Calculated properties

At the harmonic transition-state theory on RPBE//rev-vdW-DF2 level, the conversion of one adsorbed N2H4 to 2 adsorbed NH2 species on the molybdenum (110) surface precovered by C6H6 at an areal density of 1.1 per nm² (slab area 1.75 × 10⁻¹⁴ cm² per cell) (remark: any barrier to entering the layer is left out) shows a log₁₀ of the reaction probability per gas-surface collision at 300 °C, without blocking by the layer of -1.2. At the ωB97M-V//r²SCAN+rVV10 level, the ligand transfer F* + Si(CH3)3(NMe2) → NMe2* + SiF(CH3)3, which hands NMe2 to a top Al atom (originally bonded to 5 F) on surface site with coordination number 5 on α-AlF3(01-12) (periodic surface cell, 1.92 nm² in area) (remark: r2SCAN+rVV10 missed its lab check on barriers) shows a barrier height measured from the adsorbed state of 1.50 eV, a saddle-point energy relative to the separated reactants of -0.07 eV and a reverse barrier height referenced to the adsorbed products of 0.58 eV. According to ωB97M-V//ωB97X-D3(BJ), the metathesis reaction NiCl2 + SiH2Cl2 → NiHCl + SiHCl3 in the gas phase (remark: not checked against measurements) has an enthalpy change from reactants to products at 298 K of 46.8 kJ/mol, a ΔG_rxn (100 °C, 1 bar) of 42.2 kJ/mol, a ΔG_rxn (200 °C, 1 bar) of 40.3 kJ/mol, a ΔG_rxn (300 °C, 1 bar) of 38.3 kJ/mol and a ΔG_rxn (400 °C, 1 bar) of 36.2 kJ/mol. According to B3LYP-D4/C-PCM, the first intermediate in the aqueous oxidation of the Al-P bond of AlCl2(H2O)-PH2 (a cluster model of AlP) by H2O2 (3 further explicit waters, etchant at 1 mol/L, multistep oxidation; at this point: with the bond whole and no new group other than water on the metal) has an Al–P_LG distance (LG: leaving group) of 2.600 Å. According to ωB97M-V/SMD//B3LYP-D4, the cleavage of the Si-N bond in Si(NHSiH3)F2-NHSiH3 (Si3N4 cluster model) by aqueous F⁻ in the presence of NH4⁺ (explicit solvation by 3 extra waters, 1 molar etchant in preassociated form, associative channel) (remark: this method missed its lab check; a lower path may exist; ωB97M-V's Si-N barriers are far below those from measured etch rates) has a gas-phase electronic contribution to ΔG‡ at 25 °C of 40.0 kJ/mol, a solvation part of ΔG_act (continuum model, T = 25 °C) of 17.3 kJ/mol, a ZPE correction to the activation free energy at 25 °C of -4.1 kJ/mol, a thermal enthalpy part of the Gibbs energy barrier at 25 °C of -0.4 kJ/mol and an entropic contribution (−TΔS‡) to the Gibbs free energy of activation at 25 °C of -0.7 kJ/mol. According to one-shot HSE06 on r²SCAN+rVV10 orbitals and geometries, a freestanding ZrO2 membrane with (001) faces and 6 cation layers, derived from the monoclinic P21/c polymorph (p(2×1), clean surfaces, 1 Zn on Zr sites plus 1 O vacancy per 54 Å², dopants one cation layer below the surface) (remark: the same calculation in r2SCAN+rVV10 missed its lab check; the doped film is only metastable with the dopants in the middle) has a segregation energy from the film center, negative if favorable of -0.681 eV per Zn. According to HSE06 on r²SCAN geometries, an O atom (neighbours Zn at 1.86 Å (which has 2 O), Ga at 1.87 Å (5 O), Zn at 1.97 Å (4 O); 1.79 Å from the defect) at an O vacancy with one H 3.9 Å away (charge 0; as H on metal; the missing O was bonded to 2 Ga and 1 Zn; the metals nearest to the vacant site are Zn at 1.4 Å, Ga at 1.9 Å, Ga at 2.3 Å, Zn at 3.1 Å and Zn at 3.7 Å) in amorphous In-Ga-Zn oxide (In:Ga:Zn = 1:3:2) (remark: not checked against measurements; a learned potential made the glass; this form is never the stable one in HSE06) has an oxygen-17 isotropic hyperfine coupling (HFC) of -33.1 MHz, a ¹⁷O hyperfine principal value (smallest in magnitude) of -19.6 MHz, a principal value of A(¹⁷O) with the second-largest magnitude of -20.3 MHz and an oxygen-17 principal hyperfine parameter A of largest magnitude of -59.4 MHz. According to HSE06 ΔSCF, a Zr atom (bonded to 5 O at 2.03 to 2.14 Å; 2.1 Å from the defect's centre; 0.9 Å into the amorphous ZrO2 from the interface) at an O vacancy (charge 0; 1.9 Å into the amorphous ZrO2 from the interface) in a stack of amorphous ZrO2 on amorphous Al2O3 (remark: atoms' shifts narrowly missed their lab check; one small model of the interface) has a Zr 3d CLS vs. mean BE inside defect-free a-ZrO2 of -1.17 eV. At the DFT (PBEsol) level, the Pb solute atom at the (111) surface of Cu (Fm-3m) (Pb_Cu substitution in the A-step edge row, unreconstructed (557) vicinal with 12.4 Å wide terraces, 1 Pb per 7.6 Å of step) (remark: converged only to about 0.04 eV) shows a WF shift vs. the pristine surface of -0.07 eV. According to HSE06 ΔSCF on r²SCAN+rVV10 geometries, an O atom (bonded to H and C, and to Zn of the surface; donating an H bond to O) of intact adsorbed EtOH on bare wurtzite ZnO(10-10) (coverage 0.75 per nm²) (remark: not checked against measurements) has an O 1s chemical shift relative to O bonded to H and C in ethanol vapour of -0.84 eV. At the rev-vdW-DF2//r²SCAN+rVV10 level, the reaction N-H* + AlMe3 → N-AlMe2* + CH4 (first ligand exchange) on aminated monoclinic HfO2(001), with 3.8 bridging NH2 and 3.8 bridging OH per nm² (simulation box cross-sectional area: 1.06 nm2) (remark: r2SCAN+rVV10 missed its lab check on barriers) shows an intrinsic activation energy (adsorbed state to transition state) of 0.98 eV, a saddle-point energy relative to the reactant asymptote of -0.37 eV and a reverse activation barrier Ea,r with respect to the adsorbed products of 1.78 eV. According to DFT (r2SCAN), cation-anion co-doped m-Hf0.5Zr0.5O2 (P21/c), Al on 6.25% of cation sites, Cl on 3.12% of anion sites (fully relaxed, single Hf15Zr15Al2O62Cl2 SQS) (remark: not checked against measurements) has an energy difference from the polar Pca2_1 phase, E − E(Pca2_1) of -49.6 meV per formula unit. At the DFT (r2SCAN) level, an O atom (bonded to 2 In and 1 Ga; 2.85 Å from the defect) at an O vacancy holding one H (charge -1; as H on metal; the missing O was bonded to 2 In and 1 Ga; nearest metals In at 1.9 Å, In at 1.9 Å, Ga at 1.9 Å, In at 3.3 Å and Ga at 3.5 Å) in amorphous In-Ga oxide (In:Ga = 1:2) (remark: such values missed their lab check; a learned potential made the glass; metals trap two of the electrons, and in HSE06 such forms are almost never as stable as charge +1) shows a nuclear quadrupole coupling constant C_Q of ¹⁷O of 6.01 MHz and a quadrupolar asymmetry parameter ηQ of 0.58. According to r²SCAN+rVV10, a C atom (in C2H6Al; bonded to 3 H and Al; C-Al 1.97 Å) of the adsorbed product of the step AlMe3 → AlMe2* + Me* on bare GaAs (110) substrate (coverage 0.74 × 10¹⁴ cm⁻²) (remark: the product may have lower forms) has a shortest C–H bond length of 1.09 Å, a longest C–H bond of 1.10 Å and a vertical distance above the highest heavy atom of the adsorbate-free surface of 1.7 Å. At the r²SCAN with semicore states level, a Ga atom (bonded to 4 O at 1.82 to 1.90 Å) (the 3rd highest in coupling of 4 such) in amorphous Ga-Zn-O with Ga:Zn = 2:1 (pristine, quenched model 7) (remark: such values missed their lab check; a learned potential made the glass) shows a ⁷¹Ga quadrupolar coupling constant C_Q of 14.1 MHz. At the r²SCAN ΔSCF on r²SCAN+rVV10 geometries level, an In atom (bonded to 6 O, and to O of the surface) of intact adsorbed In(acac)3 on hydroxylated α-Al2O3(0001) (15.3 bridging OH/nm²) (coverage 0.73 × 10¹⁴ cm⁻²) (remark: not checked against measurements) shows a core-level In 3d5/2 binding-energy shift (relative to In bonded to 6 O in gaseous In(acac)3) of -0.25 eV, an initial-state part of the In 3d5/2 shift (relative to In bonded to 6 O in gaseous In(acac)3) of 0.53 eV and a final-state (screening) part of the In 3d5/2 shift (relative to In bonded to 6 O in gaseous In(acac)3) of -0.78 eV.